InS2Sc [No. 194] by DFT-PBEsol → ΔH_f -1.36 eV per atom
C4Si3Ti [No. 156], +0.8% axial strain in the [0001] direction by DFT-PBEsol (remark: without LO-TO splitting) → highest Γ-point phonon frequency 843 cm-1
Al2As4Bi3In5 [No. 160] by vdW-DF2 → DOS within ~0.4 eV of E_F 0.101 states/eV per atom
BiInSr [No. 156] by DFT (r2SCAN) (remark: doubtful: the gap is so narrow that the bands may be inverted) → directionally averaged hole effective mass (harmonic mean) 0.199 m0
BaAu2Sn2 [I4/mmm] by DFT (r2SCAN) → ΔH_f -0.60 eV per atom
CuZn5 [No. 155] by SevenNet-l3i5 (machine-learned potential) (remark: doubtful: it relaxed to a cell whose proportions differ from the given one's by over 8%) → average volume per atom 14.3 Å^3/atom
CFLaN2 [No. 63] by DD-RSH-CAM+SOC → computed energy gap 5.07 eV
Mg2AgAlSe4 [I-42m] by DFT-PBEsol → total (electronic + ionic) dielectric constant 8.2
AlAs2Ga2P [No. 8] by BLYP → average volume per atom 23.8 Å^3/atom
Cl2HY [No. 194] by r2SCAN+D3(BJ) → ΔH_f -2.12 eV per atom
AgAuSc [No. 107], +2% axial strain in the [110] direction by DFT (r2SCAN) → average volume per atom 18.6 Å^3/atom
Hg2MgS3 [No. 156] by AM05 (remark: doubtful: the gap is so narrow that the bands may be inverted) → electron effective mass m* 0.05 m0